Calculated properties

| formula | symmetry | theory | result |
|---|---|---|---|
| NeSrTa2O6 | P4/mmm | HSE06 hybrid DFT | magnetization M 0.00 Bohr magnetons per atom |
| CsNaHfF₆ | R3 | HSE06 hybrid DFT | calculated direct band gap 8.87 eV; crystallographic density Dx 4.04 g/cm^3; energy above the convex hull of competing phases 42 meV atom⁻¹ |
| Na₂ZnH₄ | Fddd | DFT (PBE) | crystallographic density Dx 2.09 g/cm^3; energy above the convex hull of competing phases -23 meV atom⁻¹; E_coh 1.92 eV atom⁻¹ |
| Cr₃NiSb₄ | Fmm2 | r2SCAN meta-GGA | formation energy from the elements -0.13 eV atom⁻¹ |
| LaIrAsO | P4/nmm | r2SCAN meta-GGA | shear modulus 59 GPa; Young's modulus E 152 GPa |
| PtTe | R3̄m | DFT (PBE) | magnetization M 0.00 Bohr magnetons per atom |
| TlAgTe | Pnma | r2SCAN meta-GGA | magnetization M 0.00 Bohr magnetons per atom |
| TlVO₂F₂ | P2₁/m | r²SCAN+rVV10 | crystallographic density Dx 5.90 g/cm^3; energy above the convex hull of competing phases 22 meV atom⁻¹; E_coh 4.93 eV atom⁻¹ |
| CaLa₂Ru | Pnma | r2SCAN meta-GGA | formation energy from the elements -0.20 eV atom⁻¹ |
| Ba₂CoUO₆ | Fm3̄m | r²SCAN+U | crystallographic density Dx 7.50 g/cm^3; energy above the convex hull of competing phases -17 meV atom⁻¹ |
| Mn₅Pt₃Sb₄ | P4̄3m | DFT (PBE) | crystallographic density Dx 9.52 g/cm^3; energy above the convex hull of competing phases 88 meV atom⁻¹; E_coh 4.14 eV atom⁻¹; density of states at the Fermi energy 0.34 per eV per atom |
| CdCr₅S₈ | I4̄m2 | r2SCAN meta-GGA | crystallographic density Dx 3.97 g/cm^3; energy above the convex hull of competing phases 21 meV atom⁻¹; E_coh 4.00 eV atom⁻¹ |